DFT results

r2SCAN predicts that CrFe3 (P6_3/mmc, no. 194) (remark: doubtful: it relaxed to a cell whose proportions differ from the given one's by over 8%) has a net moment of 1.10 μB per atom.